Computed values

rev-vdW-DF2//r2SCAN+rVV10 predicts that the reaction [CH3S]* + MoCl5 → Cl* + [CH3S]MoCl4* at a full inhibitor layer of methanethiol (bound by MeSH → CH3S* + ½ H2; 6.2 per nm²), less one molecule per cell, on clean (100)-oriented TiN surface (surface cell area 1.78 nm²) (remark: not checked against measurements; in the adsorbed product the ligand only bridges to the surface) has a reaction energy (from the separated reactants to the adsorbed products) of -1.79 eV.
LAK gives beta-magnesium silver antimonide [P4/nmm, #129] (cell and coordinates from the r²SCAN meta-GGA) a mean Fermi velocity of 6.81 ×10⁵ m/s.
r2SCAN+rVV10 predicts that the etch step CHF3(g) → CF2 (near the surface, with no covalent bond to it) + F (on 1 Ga) + H (on 1 N) (CHF3 breaking its C-F bond) on uncovered GaN (10-10) crystal face (cell area 0.99 nm²) (remark: charges from the smooth valence density) has a total Bader charge of the atoms that came from the gas (at the transition state) of -0.16 e and a total Bader charge of the atoms that came from the gas (with the products adsorbed) of -0.24 e.
DD-RSH-CAM gives Hf_Al in Al3N4Y [Cm, #8] (ordered alloy, Wyckoff position 2a, coordinated by 4 N at an average distance of 1.95 Å) a distance from the Hf atom to its nearest neighbour, N (charge +1) of 2.01 Å, a displacement of the Hf atom from the lattice site (charge +1) of 0.16 Å, a distance from the Hf atom to its nearest neighbour, N (charge 0) of 2.05 Å and a displacement of the Hf atom from the lattice site (charge 0) of 0.17 Å.
DFT (LDA) predicts that Mg/Mo co-doped tetragonal ZrO2 (P42/nmc) with 3.12% Mg and 3.12% Mo on the cation sites (fully relaxed Zr30MgMoO64 supercell, one special quasi-random structure) (remark: not checked against measurements) has a calculated band gap (counting any defect levels) of 2.34 eV.
ωB97M-V/C-PCM//B3LYP-D4 gives the aqueous cleavage of the Si-F bond of Si(SiH3)3-F (a cluster model of silicon after a halogen's etch) by water (3 further explicit waters, in pure water, associative path) (remark: this method missed its lab check; the change with temperature is unreliable) a log10 of the Eyring rate per bond in s⁻¹ (80 °C, in pure water) of -1.8 and a log10 of the Eyring rate per bond in s⁻¹ (160 °C, in pure water) of -0.8.
LAK + Boltzmann transport with a constant mean free path predicts that Hg2Na [P6/mmm, #191] (cell and coordinates from the r²SCAN meta-GGA) (remark: not checked against measurements; the lattice has imaginary phonons at 295 K in one or more functionals) has a transverse orbital magnetoresistance Δρ/ρ (averaged over three axes, with field times mean free path at 100 T nm) of 1.0 %, a transverse orbital magnetoresistance Δρ/ρ (averaged over three axes, with field times mean free path at 1000 T nm) of 26 %, a longitudinal orbital magnetoresistance Δρ/ρ (averaged over three axes, with field times mean free path at 100 T nm) of 0.32 % and a longitudinal orbital magnetoresistance Δρ/ρ (averaged over three axes, with field times mean free path at 1000 T nm) of 7.3 %.
PBE0-D3(BJ)//ωB97X-D3(BJ) predicts that gaseous Mo(MeCp)(CO)2 (name: dicarbonyl(methylcyclopentadienyl)molybdenum) has an electronic energy of the quartet relative to the doublet of 0.17 eV.
transition-state theory on rev-vdW-DF2//r2SCAN+rVV10 gives the reaction O-H* + O-AlMeCl* → (O)2AlCl* + CH4 (later ligand exchange; following O-H* + AlMe2Cl → O-AlMeCl* + CH4; the grafted Al is bonded to one O and one OH of the surface) on amorphous InGaZnO4 with 6.9 OH groups per square nanometer (1.16 nm² supercell) (remark: r2SCAN+rVV10 missed its lab check on barriers; one patch of a glass that a learned potential made) a log10 of the rate constant of crossing the barrier in s⁻¹ (100 °C) of -2.1, a log10 of the rate constant of crossing the barrier in s⁻¹ (200 °C) of 1.2, a log10 of the rate constant of crossing the barrier in s⁻¹ (300 °C) of 3.4 and a log10 of the rate constant of crossing the barrier in s⁻¹ (400 °C) of 4.9.
transition-state theory on r2SCAN+rVV10 gives HfI4 adsorbed on a full inhibitor layer of ethanol (bound by EtOH → C2H5O* + ½ H2; 6.7 per nm²) on bare tungsten(110) (1.48 nm² surface unit cell, gas-phase pressure of 10 Pa) (remark: not checked against measurements; with estimated vibrations) a log10 of the equilibrium fractional coverage by the intact molecule, ignoring reactions (250 °C) of -9.0.
r2SCAN on HSE06 geometries predicts that interstitial N in β-Ga2O3 [C2/m] (charge +2, spin 1/2, about C1 symmetry, nucleus: O with 1 N at 1.30 Å and 2 Ga at 1.99 to 2.17 Å, 1.3 Å from the atom with the most spin) has a quadrupole coupling eQVzz/h of ¹⁷O of -11.8 MHz and a net spin on the atom (in its Voronoi cell) of 0.142 electrons.
rev-vdW-DF2 predicts that the reaction 1/2 Ir(s) + N2O(g) → 1/2 IrO2(s) + N2(g) (remark: not checked against measurements) has an electronic reaction energy of -1.68 eV, a reaction free energy with each gas at 1 bar (200 °C) of -1.61 eV, a reaction free energy with each gas at 1 bar (300 °C) of -1.59 eV and a reaction free energy with each gas at 1 bar (400 °C) of -1.57 eV.